{"formula": "α-alumina", "sg": "No. 167", "case": "Ca_Al–Zr_Al, charge +1, spin 1/2, about C1 symmetry, nucleus: Ca with 6 O at 2.06 to 2.40 Å, part of the defect, 4.08 Å from the atom with the most spin", "xc": "PBEsol on HSE06 geometries", "⁴³Ca nuclear quadrupole coupling constant [MHz]": -5.57, "net unpaired spin inside the atomic Voronoi polyhedron [electrons]": 0.017}
{"formula": "m-hafnium oxide", "case": "Ca_Hf–W_Hf, charge -2, spin 1, about C1 symmetry, nucleus: Ca with 7 O at 2.20 to 2.42 Å, part of the defect, 3.29 Å from the atom with the most spin", "xc": "r2SCAN on HSE06 geometries", "⁴³Ca nuclear quadrupole coupling constant [MHz]": -1.89, "net unpaired spin inside the atomic Voronoi polyhedron [electrons]": 0.001}
{"formula": "gallium nitride", "case": "Ca_Ga–Mg_Ga, charge -1, spin 1/2, about Cs symmetry, nucleus: Ca with 4 N at 2.21 to 2.26 Å, part of the defect, 2.23 Å from the atom with the most spin", "xc": "DD-PBE0 on HSE06 geometries", "⁴³Ca nuclear quadrupole coupling constant [MHz]": -2.94, "net unpaired spin inside the atomic Voronoi polyhedron [electrons]": 0.046}